Simulation summary

r²SCAN with HSE06 band edges gives Nb(Zn) in cubic ordered Mg₀.₂₅Zn₀.₇₅Se [P-43m] (alloy with an ordered atomic arrangement) a zero phonon line (electron capture at charge +2) of 1.92 eV, a relaxation energy (electron capture at charge +2) of 0.29 eV, a mean phonon energy (electron capture at charge +2) of 27 meV, a lower bound on the Huang Rhys factor (electron capture at charge +2) of 10.8, a classical barrier to nonradiative capture (electron capture at charge +2) of 2.27 eV and an emission width at 300 K (electron capture at charge +2) of 0.30 eV.
hybrid DFT (HSE06) predicts that Pdᵢ in zircon-type hafnium silicate (remark: a lower state may be missing; this method missed its lab check on levels) has a zero phonon line (electron capture at charge +1) of 3.69 eV, a relaxation energy (electron capture at charge +1) of 1.25 eV, a mean phonon energy (electron capture at charge +1) of 70 meV, a lower bound on the Huang Rhys factor (electron capture at charge +1) of 17.8, a classical barrier to nonradiative capture (electron capture at charge +1) of 1.19 eV and an emission peak if radiative (electron capture at charge +1) of 2.44 eV.
r²SCAN+rVV10 with HSE06 band edges gives Pdᵢ in cubic zinc telluride [F-43m] (remark: a lower state may be missing) a zero phonon line (electron capture at charge +1) of 2.13 eV, a relaxation energy (electron capture at charge +1) of 0.18 eV, a mean phonon energy (electron capture at charge +1) of 14 meV, a classical barrier to nonradiative capture (electron capture at charge +1) of 5.23 eV and an emission width at 300 K (electron capture at charge +1) of 0.23 eV.
DD-RSH-CAM predicts that Ni(Al) in normal spinel magnesium aluminate (remark: this method missed its lab check on levels) has a zero phonon line (electron capture at charge 0) of 5.88 eV, a relaxation energy (electron capture at charge 0) of 1.24 eV, a mean phonon energy (electron capture at charge 0) of 85 meV, a lower bound on the Huang Rhys factor (electron capture at charge 0) of 14.7, a classical barrier to nonradiative capture (electron capture at charge 0) of 4.32 eV and an emission peak if radiative (electron capture at charge 0) of 4.64 eV.
DD-RSH-CAM gives interstitial Ti in Dy2O3 [Ia-3] (remark: a lower state may be missing; this method missed its lab check on levels) a zero phonon line (electron capture at charge +4) of 3.59 eV, a relaxation energy (electron capture at charge +4) of 1.53 eV, an emission peak if radiative (electron capture at charge +4) of 2.06 eV and an emission width at 300 K (electron capture at charge +4) of 0.86 eV.
r²SCAN with HSE06 band edges predicts that Li(Y) in monoclinic YAl₃N₄ [Cm] (alloy with an ordered atomic arrangement) (remark: not converged with the cell's size) has a zero phonon line (hole capture at charge -1) of 1.86 eV, a relaxation energy (hole capture at charge -1) of 1.09 eV and a classical barrier to nonradiative capture (hole capture at charge -1) of 0.14 eV.
hybrid DFT (HSE06) predicts that interstitial Mn in GaAl3P4 [P-43m] (an ordered alloy) (remark: a lower state may be missing; this method missed its lab check on levels) has a zero phonon line (hole capture at charge +1) of 1.44 eV, a relaxation energy (hole capture at charge +1) of 0.15 eV, a mean phonon energy (hole capture at charge +1) of 43 meV, a lower bound on the Huang Rhys factor (hole capture at charge +1) of 3.4, a classical barrier to nonradiative capture (hole capture at charge +1) of 2.86 eV and an emission peak if radiative (hole capture at charge +1) of 1.29 eV.
r²SCAN with HSE06 band edges gives Sc on Al's site in Al7BN8 [Cm] (an ordered alloy, on the 4b site with 4 N neighbours at a mean 1.90 Å) a zero phonon line (hole capture at charge -1) of 4.52 eV, a relaxation energy (hole capture at charge -1) of 1.18 eV, a mean phonon energy (hole capture at charge -1) of 80 meV, a lower bound on the Huang Rhys factor (hole capture at charge -1) of 14.7, a classical barrier to nonradiative capture (hole capture at charge -1) of 2.37 eV and an emission width at 300 K (hole capture at charge -1) of 0.76 eV.
DD-RSH-CAM predicts that Ba(Mg) in rutile magnesium fluoride [P4₂/mnm] has a zero phonon line (electron capture at charge +1) of 10.92 eV, a relaxation energy (electron capture at charge +1) of 3.34 eV, a mean phonon energy (electron capture at charge +1) of 70 meV, a lower bound on the Huang Rhys factor (electron capture at charge +1) of 48.1, a classical barrier to nonradiative capture (electron capture at charge +1) of 4.29 eV and an emission peak if radiative (electron capture at charge +1) of 7.57 eV.
hybrid DFT (HSE06) predicts that Li on In's site in InAlP2 [P-4m2] (remark: may be too deep) has a zero phonon line (electron capture at charge -1) of 1.67 eV, a relaxation energy (electron capture at charge -1) of 0.22 eV, a mean phonon energy (electron capture at charge -1) of 38 meV, a lower bound on the Huang Rhys factor (electron capture at charge -1) of 5.7, a classical barrier to nonradiative capture (electron capture at charge -1) of 2.38 eV and an emission peak if radiative (electron capture at charge -1) of 1.45 eV.
DD-RSH-CAM gives Hf(Cd) in cubic ordered Mg₀.₇₅Cd₀.₂₅Te [P-43m] (alloy with an ordered atomic arrangement) a zero phonon line (electron capture at charge +2) of 1.74 eV, a relaxation energy (electron capture at charge +2) of 0.25 eV, a mean phonon energy (electron capture at charge +2) of 27 meV, a lower bound on the Huang Rhys factor (electron capture at charge +2) of 9.4, a classical barrier to nonradiative capture (electron capture at charge +2) of 2.23 eV and an emission peak if radiative (electron capture at charge +2) of 1.49 eV.
DD-RSH-CAM gives Be(C) in orthorhombic silicon carbodiimide nitride [Aea2] a zero phonon line (electron capture at charge 0) of 4.10 eV, a relaxation energy (electron capture at charge 0) of 0.90 eV, a mean phonon energy (electron capture at charge 0) of 80 meV, a lower bound on the Huang Rhys factor (electron capture at charge 0) of 11.2, a classical barrier to nonradiative capture (electron capture at charge 0) of 2.84 eV and an emission peak if radiative (electron capture at charge 0) of 3.20 eV.
r²SCAN with HSE06 band edges gives Ga(Sr) in orthorhombic strontium bismuth tantalate [Cmc2₁] (remark: this method missed its lab check on levels) a zero phonon line (hole capture at charge -1) of 2.90 eV, a relaxation energy (hole capture at charge -1) of 1.75 eV, a mean phonon energy (hole capture at charge -1) of 31 meV, a lower bound on the Huang Rhys factor (hole capture at charge -1) of 56.4, a classical barrier to nonradiative capture (hole capture at charge -1) of 0.19 eV and an emission width at 300 K (hole capture at charge -1) of 0.75 eV.
DD-RSH-CAM gives Ru(Ti) in rhombohedral barium titanate a zero phonon line (electron capture at charge +1) of 2.71 eV, a relaxation energy (electron capture at charge +1) of 1.04 eV, a mean phonon energy (electron capture at charge +1) of 77 meV, a lower bound on the Huang Rhys factor (electron capture at charge +1) of 13.5, a classical barrier to nonradiative capture (electron capture at charge +1) of 0.67 eV and an emission peak if radiative (electron capture at charge +1) of 1.67 eV.
r²SCAN+rVV10 with HSE06 band edges predicts that Tiᵢ in cristobalite-like germanium diselenide [I-42d] (remark: a lower state may be missing; a charge may not be stable) has a zero phonon line (electron capture at charge +2) of 1.21 eV, a relaxation energy (electron capture at charge +2) of 0.15 eV, a mean phonon energy (electron capture at charge +2) of 20 meV, a lower bound on the Huang Rhys factor (electron capture at charge +2) of 7.4, a classical barrier to nonradiative capture (electron capture at charge +2) of 1.87 eV and an emission width at 300 K (electron capture at charge +2) of 0.21 eV.
hybrid DFT (HSE06) predicts that Ba(Li) in ferroelectric lithium niobate [R3c] (remark: this method missed its lab check on levels) has a zero phonon line (hole capture at charge 0) of 4.54 eV, a relaxation energy (hole capture at charge 0) of 0.51 eV, a mean phonon energy (hole capture at charge 0) of 56 meV, a lower bound on the Huang Rhys factor (hole capture at charge 0) of 9.2, a classical barrier to nonradiative capture (hole capture at charge 0) of 7.96 eV and an emission peak if radiative (hole capture at charge 0) of 4.03 eV.
DD-RSH-CAM gives Co(Ga) in monoclinic gallium oxide (Wyckoff position 4i, 6-fold coordinated by O, average bond length 2.00 Å) (remark: this method missed its lab check on levels) a zero phonon line (hole capture at charge -1) of 3.57 eV, a relaxation energy (hole capture at charge -1) of 1.10 eV, a mean phonon energy (hole capture at charge -1) of 74 meV, a lower bound on the Huang Rhys factor (hole capture at charge -1) of 14.8, a classical barrier to nonradiative capture (hole capture at charge -1) of 1.38 eV and an emission peak if radiative (hole capture at charge -1) of 2.47 eV.
r²SCAN with HSE06 band edges predicts that Pt on Y's site in rhombohedral YOF [R-3m] has a zero phonon line (hole capture at charge -3) of 4.49 eV, a relaxation energy (hole capture at charge -3) of 1.68 eV, a mean phonon energy (hole capture at charge -3) of 36 meV, a lower bound on the Huang Rhys factor (hole capture at charge -3) of 46.1, a classical barrier to nonradiative capture (hole capture at charge -3) of 1.17 eV and an emission width at 300 K (hole capture at charge -3) of 0.75 eV.
hybrid DFT (HSE06) gives Ti(Ge) in α-germanium (remark: an unsure finite-size correction; this method missed its lab check on levels) a zero phonon line (hole capture at charge -1) of 0.40 eV, a relaxation energy (hole capture at charge -1) of 0.05 eV, an emission peak if radiative (hole capture at charge -1) of 0.35 eV and an emission width at 300 K (hole capture at charge -1) of 0.13 eV.
DD-RSH-CAM gives Nb(Al) in monoclinic ordered In₀.₁₂₅Al₀.₈₇₅N [Cm] (ordered alloy, Wyckoff position 4b, coordinated by 4 N at an average distance of 1.90 Å) a zero phonon line (hole capture at charge +1) of 3.00 eV, a relaxation energy (hole capture at charge +1) of 0.80 eV, a mean phonon energy (hole capture at charge +1) of 88 meV, a lower bound on the Huang Rhys factor (hole capture at charge +1) of 9.1, a classical barrier to nonradiative capture (hole capture at charge +1) of 1.51 eV and an emission peak if radiative (hole capture at charge +1) of 2.20 eV.
DD-RSH-CAM gives Ru(Mg) in orthorhombic ordered Mg₀.₅Zn₀.₅O [Pmc2₁] (alloy with an ordered atomic arrangement) a zero phonon line (hole capture at charge 0) of 4.03 eV, a relaxation energy (hole capture at charge 0) of 1.14 eV, a mean phonon energy (hole capture at charge 0) of 66 meV, a lower bound on the Huang Rhys factor (hole capture at charge 0) of 17.2, a classical barrier to nonradiative capture (hole capture at charge 0) of 1.84 eV and an emission peak if radiative (hole capture at charge 0) of 2.89 eV.
r²SCAN with HSE06 band edges predicts that B(O) in B-tantalum pentoxide (Wyckoff position 8f, coordinated by 2 Ta at 1.92 Å on average) has a zero phonon line (hole capture at charge 0) of 3.97 eV, a relaxation energy (hole capture at charge 0) of 0.67 eV, a mean phonon energy (hole capture at charge 0) of 70 meV, a lower bound on the Huang Rhys factor (hole capture at charge 0) of 9.6, a classical barrier to nonradiative capture (hole capture at charge 0) of 4.08 eV and an emission width at 300 K (hole capture at charge 0) of 0.54 eV.
DD-RSH-CAM gives Taᵢ in α-alumina (remark: a lower state may be missing; the guest may have taken a host atom's site; an unsure finite-size correction; this method missed its lab check on levels) a zero phonon line (electron capture at charge +5) of 5.74 eV, a relaxation energy (electron capture at charge +5) of 1.41 eV, a mean phonon energy (electron capture at charge +5) of 99 meV, a lower bound on the Huang Rhys factor (electron capture at charge +5) of 14.3, a classical barrier to nonradiative capture (electron capture at charge +5) of 3.33 eV and an emission peak if radiative (electron capture at charge +5) of 4.33 eV.
DD-RSH-CAM predicts that Bi(B) in c-boron nitride (remark: not converged with the cell's size) has a zero phonon line (hole capture at charge +1) of 3.30 eV, a relaxation energy (hole capture at charge +1) of 0.61 eV, a mean phonon energy (hole capture at charge +1) of 131 meV, a lower bound on the Huang Rhys factor (hole capture at charge +1) of 4.7, a classical barrier to nonradiative capture (hole capture at charge +1) of 2.96 eV and an emission peak if radiative (hole capture at charge +1) of 2.69 eV.
hybrid DFT (HSE06) predicts that Rh on Cd's site in wurtzite CdS [P63mc] has a zero phonon line (electron capture at charge +1) of 1.82 eV, a relaxation energy (electron capture at charge +1) of 0.44 eV, a mean phonon energy (electron capture at charge +1) of 34 meV, a lower bound on the Huang Rhys factor (electron capture at charge +1) of 13.0, a classical barrier to nonradiative capture (electron capture at charge +1) of 1.09 eV and an emission peak if radiative (electron capture at charge +1) of 1.38 eV.
r²SCAN+rVV10 with HSE06 band edges predicts that Ba(Al) in tetragonal ordered AlSb₀.₅As₀.₅ [P-4m2] (alloy with an ordered atomic arrangement) (remark: this method missed its lab check on levels) has a zero phonon line (hole capture at charge -1) of 0.67 eV.
hybrid DFT (HSE06) predicts that Se(O) in α-beryllium oxide has a zero phonon line (electron capture at charge +1) of 7.35 eV, a relaxation energy (electron capture at charge +1) of 1.47 eV, a mean phonon energy (electron capture at charge +1) of 91 meV, a lower bound on the Huang Rhys factor (electron capture at charge +1) of 16.1, a classical barrier to nonradiative capture (electron capture at charge +1) of 5.91 eV and an emission peak if radiative (electron capture at charge +1) of 5.89 eV.
DD-RSH-CAM gives Cd(Ge) in α-quartz germanium dioxide [P3₁21] (remark: a charge may not be stable) a zero phonon line (electron capture at charge 0) of 4.19 eV, a relaxation energy (electron capture at charge 0) of 1.49 eV, a mean phonon energy (electron capture at charge 0) of 62 meV, a lower bound on the Huang Rhys factor (electron capture at charge 0) of 23.9, a classical barrier to nonradiative capture (electron capture at charge 0) of 1.22 eV and an emission peak if radiative (electron capture at charge 0) of 2.70 eV.
DD-RSH-CAM gives O(P) in cubic ordered Ga₀.₇₅Al₀.₂₅P [P-43m] (alloy with an ordered atomic arrangement) (remark: a charge may not be stable; this method missed its lab check on levels) a zero phonon line (hole capture at charge 0) of 1.52 eV, a relaxation energy (hole capture at charge 0) of 0.45 eV, a mean phonon energy (hole capture at charge 0) of 31 meV, a lower bound on the Huang Rhys factor (hole capture at charge 0) of 14.6, a classical barrier to nonradiative capture (hole capture at charge 0) of 0.63 eV and an emission peak if radiative (hole capture at charge 0) of 1.07 eV.
hybrid DFT (HSE06) predicts that Sn(As) in zincblende gallium arsenide (remark: a charge may not be stable; not checked against measurements) has a zero phonon line (electron capture at charge 0) of 1.04 eV, a relaxation energy (electron capture at charge 0) of 0.26 eV, a mean phonon energy (electron capture at charge 0) of 27 meV, a lower bound on the Huang Rhys factor (electron capture at charge 0) of 9.4, a classical barrier to nonradiative capture (electron capture at charge 0) of 0.61 eV and an emission peak if radiative (electron capture at charge 0) of 0.79 eV.
DD-RSH-CAM predicts that Pd(Zn) in zincblende zinc sulfide [F-43m] has a zero phonon line (hole capture at charge -1) of 2.08 eV, a relaxation energy (hole capture at charge -1) of 0.35 eV, a mean phonon energy (hole capture at charge -1) of 29 meV, a lower bound on the Huang Rhys factor (hole capture at charge -1) of 12.1, a classical barrier to nonradiative capture (hole capture at charge -1) of 2.19 eV and an emission peak if radiative (hole capture at charge -1) of 1.74 eV.
hybrid DFT (HSE06) predicts that vanadium (V, which isn't a vacancy) on Al's site in rhombohedral LaAlO3 [R-3c] (remark: this method missed its lab check on levels) has a zero phonon line (electron capture at charge +1) of 2.75 eV, a relaxation energy (electron capture at charge +1) of 1.02 eV, a mean phonon energy (electron capture at charge +1) of 88 meV, a lower bound on the Huang Rhys factor (electron capture at charge +1) of 11.6, a classical barrier to nonradiative capture (electron capture at charge +1) of 0.74 eV and an emission peak if radiative (electron capture at charge +1) of 1.73 eV.